Computed values

Crystal, Space group, Case, Method, Remark, Result
Ba1 Ca1 Se3 Zn1, "Cmcm, #63", -, r2SCAN, -, electron effective mass 0.43 mₑ
ordered SrS₀.₂₅Se₀.₇₅, "P4/mmm, #123", -, SevenNet-l3i5 (machine-learned potential), -, Voigt–Reuss–Hill shear modulus 22.24 GPa; Hill-averaged Young's modulus 56.98 GPa; elastic stiffness constant C11 71.48 GPa; elastic stiffness constant C12 38.27 GPa; elastic stiffness constant C13 20.51 GPa; elastic stiffness constant C33 88.97 GPa
Mg4RhPd2Au, R-3m, -, r2SCAN+SOC, -, electronic DOS in a window of about ±0.2 eV centered on the Fermi energy 0.401 states/eV per atom
Sc3Ir3Co3AlIn2, Imm2, -, HSE12s, -, atomic volume 15.1 Å^3/atom
ordered Ba₀.₅Ca₀.₅IrGe₃, "Amm2, #38", -, HSE06, -, electronic DOS in a window of about ±0.2 eV centered on the Fermi energy 0.312 states/eV per atom
Fe2 Ge1 Si1 Y1, "I4mm, #107", +1.5% biaxial strain in the (001) plane, HISS, doubtful: the cell isn't fully relaxed, electronic DOS in a window of about ±0.2 eV centered on the Fermi energy 0.440 states/eV per atom; spin polarisation of the electronic states near the Fermi level -48.36 %; largest atomic spin magnetic moment 3.108 Bohr magnetons; energy difference ΔE with respect to the unstrained lattice 70.02 meV per atom; half-trace of the in-plane stress tensor (compression negative) 6.164 GPa
Cu1 Rb5 Sb2, "R3̄m, #166", -, r2SCAN+D3(BJ), -, E_f -0.47 eV per atom
ordered Cd₀.₂₅Hg₀.₇₅S₀.₂₅Te₀.₇₅, "Amm2, #38", +0.8% biaxial strain in the (001) plane, HISS, -, computed minimum direct energy gap 0.478 eV
Mg1 Pt1 Si1, "P4/nmm, #129", -, r2SCAN, -, atomic volume 17.1 Å^3/atom
Fe2Co3Si, P-3m1, -, rSCAN, -, magnetic moment per atom 1.81 μB per atom
VMnAs, P4/nmm, -, N12, -, magnetic moment per atom 0.00 μB per atom
Pb1 Se4 Sr3, "P4/mmm, #123", -1% biaxial strain in the (001) plane, r2SCAN+rVV10, -, computed minimum direct energy gap 1.524 eV